First-principles data

1. AgBS₂ in I4̄2d, (110) surface: r²SCAN surface energy 0.20 J/m^2
2. SmTi₄N₆ in C2/m, (101̄) surface: r²SCAN surface energy 0.42 J/m^2
3. Sc₅As₂ in C2/c, (201̄) surface: r²SCAN surface energy 1.14 J/m^2
4. strontium aluminate (SrAl₂O₄) in P2₁/m, (001) surface: r²SCAN surface energy 1.09 J/m^2
5. Hf4ZnN2 in Cmcm, (001) surface: r²SCAN surface energy 2.29 J/m^2
6. Sc₄GeS₃ in I4/mmm, (001) surface: r²SCAN surface energy 0.73 J/m^2
7. TiMo₃ in Immm, (015) surface: r²SCAN surface energy 3.06 J/m^2
8. langasite-type Sr₃Al₃NbSi₂O₁₄, (112̄1) surface: r²SCAN surface energy 1.24 J/m^2
9. HoPt in Cmcm, (101) surface: r²SCAN surface energy 1.21 J/m^2
10. Fe₃Co₄Ga in R3̄m, (112̄0) surface: r²SCAN surface energy 2.52 J/m^2
11. CsAsTe2 in P21/c, (10-2) surface: r²SCAN+rVV10 surface energy 0.22 J/m^2
12. Ba₃Rh(CN)₃ in P6₃/m, (112̄0) surface: r²SCAN surface energy 0.53 J/m^2